Computed values

Formula, Symmetry, System, Functional, Remark, Surface formation energy [J/m2], measured
Fe2O3, R-3c, "(0001) surface, 8.8 Å film", GGA-PBEsol, -, 1.45, "Fe2O3 (haematite, R-3c): mean surface energy = 1.357 J/m² (surface free energy in vacuo)"
Ga5PAs2Sb2, R3m, "(11-20) surface, 8.2 Å film", PET-OMat-S (machine-learned potential), -, 0.44, -
Co, Fm-3m, "(001) surface, 8.7 Å film", MEAM (force field), -, 2.28, "Co (Fm-3m): mean surface energy = 2.282 J/m² (high temperature, near melting point)"
Co3Al8, C2/m, "(1 0 0) facet, 4.0 Å thick", r²SCAN, doubtful: it includes the strain energy of another functional's geometry, 1.79, -
ilmenite-type MgSnO3, R-3, "(0001) facet, 4.7 Å thick", rigid-ion Morse (force field), -, 0.92, -
InCl, Cmcm, "(001) surface, 6.7 Å film", GGA-PBE, doubtful: it includes the strain energy of another functional's geometry, 0.12, -
WTi3C4, R-3m, "(11-20) facet, 7.7 Å thick", r2SCAN+SOC, doubtful: it includes the strain energy of another functional's geometry, 3.50, -
ordered AlP0.75As0.25, R3m, "(11-20) facet, 7.8 Å thick", DFT-LDA, doubtful: it includes the strain energy of another functional's geometry, 1.03, -
alpha-WB, I4_1/amd, "(1 1 0) facet, 6.7 Å thick", r²SCAN, doubtful: it includes the strain energy of another functional's geometry, 2.46, -
Mg2ZnO3, Immm, "(0 0 1) facet, 4.5 Å thick", rigid-ion Morse (force field), -, 2.03, -
Pd2Ni5, C2/m, "(100) surface, 8.3 Å film", MEAM (force field), -, 1.74, -
alpha-Ga2O3, -, "(0001) facet, 9.1 Å thick", GGA-PBE, -, 0.90, -
InGaAlAs3, P3m1, "(11-20) facet, 8.1 Å thick", DFT-LDA, -, 0.73, -
Pt, -, "(1 1 0) facet, 7.0 Å thick", DFT-LDA, doubtful: it includes the strain energy of another functional's geometry, 2.45, Pt (Fm-3m): mean surface energy = 2.28 J/m² (solid at melting point)
H4NF, P63mc, "(10-10) surface, 3.8 Å film", r2SCAN+D3(BJ), -, 0.21, -
Bi4Te2Se, R-3m, "(11-20) facet, 8.8 Å thick", GGA-PBEsol, -, 0.50, -
akimotoite (MgSiO3), R-3, "(10-11) surface, 15.6 Å film", PBE+D3(BJ), doubtful: it includes the strain energy of another functional's geometry, 2.09, -
CoNiSi4, P4/mmm, "(1 0 1) facet, 6.2 Å thick", GGA-PBE, doubtful: it includes the strain energy of another functional's geometry, 1.24, -
rutile VO2, P4_2/mnm, "(1 0 0) facet, 6.9 Å thick", SevenNet-0 (machine-learned potential), -, 0.67, -
B1 NbC, -, "(0 0 1) facet, 11.1 Å thick", GGA-PBEsol, -, 1.72, NbC (Fm-3m): mean surface energy = 2.35 J/m²
B1 YS, -, "(0 0 1) facet, 16.4 Å thick", GGA-PBEsol, -, 0.70, -
NiSi2, P-3m1, "(0001) surface, 21.2 Å film", GGA-PBEsol, -, 1.77, -
rock-salt RbF, Fm-3m, "(0 0 1) facet, 5.7 Å thick", r²SCAN, -, 0.19, -
Au4Cu, C2/m, "(001) surface, 17.5 Å film", GGA-PBE, -, 0.72, Cu0.2Au0.8 (alloy): mean surface energy = 1.14 J/m² (1123 K)